DFT results

SnZrO3 (space group R-3), sheet, 1 layer by HSE => ionization energy 6.18 eV
Al6AsSb5 (space group C2), (100) surface, 6.4 Å film by DFT-LDA => ionization energy 5.27 eV
Cd3STe2(010) surface (space group Imm2), t_film = 13.3 Å by mTASK => ionization energy 5.61 eV
titanium hafnium sulfide TiHf2S6 (space group P-31m), two-dimensional crystal, layer count 2 by r²SCAN+rVV10 => ionization energy 6.52 eV
CaPtAs (space group Pmc21), (110) surface, 3.9 Å film by r²SCAN => ionization energy 2.76 eV
titanium vanadium oxide TiVO4 (space group Imm2), (010)-oriented surface, t_film = 9.4 Å by r²SCAN => ionization energy 4.66 eV
barium palladium oxide BaPdO3 (space group P6_3mc), (10-10)-oriented surface, t_film = 4.9 Å by HSE => ionization energy 4.56 eV
cesium potassium bromide CsK2Br3 (space group Immm), (010)-oriented surface, t_film = 6.9 Å by PBEsol+D3(BJ) => ionization energy 5.81 eV
Bi2Sb2Sc2Te9, neutral Sb antisite on the Sc site (SbSc) (site 1 of 2) in a sheet, simulation box of 30 atoms by HSEsol (remark: doubtful) => ionization energy 5.60 eV
Sc2Se3 (space group Fddd), (001) surface, 5.7 Å film by N12 => ionization energy 4.89 eV
rubidium manganese oxide RbMnO4 (space group Pnma), (001)-oriented surface, t_film = 3.8 Å by HSE12s => ionization energy 8.74 eV
manganese nickel oxide Mn2NiO8, Fe incorporated on the Mn sublattice (FeMn) in a sheet, 1 out of 6 by GGA-PBEsol (remark: doubtful) => ionization energy 7.51 eV
BrCs2N3(100) surface (space group P4/mbm), t_film = 6.3 Å by GGA-PBEsol => ionization energy 5.17 eV
ordered Ga0.6Al0.4As(100) surface (space group I-4m2), t_film = 6.0 Å by r²SCAN => ionization energy 5.40 eV
ordered In0.5Al0.5Cl3 (space group C2), two-dimensional crystal, 1-layer by HSE06+D3 => ionization energy 8.94 eV
CFSr(010) surface (space group C2/m), t_film = 8.1 Å by DFT-LDA => ionization energy 4.52 eV